DFT results

1. CsRbCu2O2 (Amm2): r2SCAN+rVV10 calculated band gap E<sub>g</sub> 1.18 eV
2. LiTiPdIn (F-43m): HSE06 calculated band gap E<sub>g</sub> 0.83 eV